DFT results

LDA run on GeO8Si2Zr (P2/m), (100) biaxial strain, ε = +2% finished: m_e* = 0.61 mₑ
r²SCAN run on Al3As2Ga3Sb4 (Cm), (100) biaxial strain, ε = -0.8% finished: m_e* = 0.15 mₑ
LDA run on K3Cu3As2 (R-3m), +1.5% biaxial strain in the (0001) plane (remark: doubtful) finished: m_e* = 0.33 mₑ
PBEsol run on Sb4SSe5, sheet finished: m_e* = 0.12 mₑ
PBE run on tin titanium nitride (SnTi5N8) (R-3m) finished: m_e* = 0.48 mₑ
rVV10 run on Sc4SeTe5 (Cm) finished: m_e* = 0.66 mₑ
GLLB-SC run on zirconium tetraiodide (P2/c) (remark: doubtful) finished: m_e* = 1.86 mₑ
WC run on tetragonal sodium niobate (P4/mbm), (100) biaxial strain, ε = +1% finished: m_e* = 0.41 mₑ
PBEsol run on β-germanium nitride, +3.6% [1-100] uniaxial strain, lateral dimensions fixed finished: m_e* = 0.23 mₑ
LDA run on cuprite (cuprous oxide), (110) biaxial strain, ε = +2.4% finished: m_e* = 1.05 mₑ; vs measured: unstrained Cu2O (cuprite, Pn-3m): electron mass 0.99 m_e (polaron mass, uncorrected)
PBEsol run on AgBi2S3Br (P21/m), +2.4% uniaxial strain along [100], other dimensions held finished: m_e* = 0.28 mₑ
PBE+D3 run on Al8Se5S3 (Pm), +2.4% biaxial strain in the (001) plane, other dimensions held (remark: doubtful) finished: m_e* = 0.48 mₑ
GLLB-SC run on potassium gold arsenide (K2AuAs) (Cmcm), (001) biaxial strain, ε = +1% finished: m_e* = 0.36 mₑ
PBEsol run on indium fluoride (Pm-3m) finished: m_e* = 0.40 mₑ
PBE run on cubic CsSnBr3 (Pm-3m) finished: m_e* = 0.14 mₑ
PBEsol run on silver indium gallium oxide (Ag2InGaO4) (C2/m) finished: m_e* = 0.30 mₑ